First-principles data

When Ir on Ti's site in rutile TiO2 (space group P42/mnm) (net spin 2 μB at charge +1 and 1 μB at charge 0) is calculated with DD-r2SCAN (remark: depends on the cell's size; such values missed their lab check), the emission linewidth at 0 K for electron capture by the +1 charge state is 0.44 eV.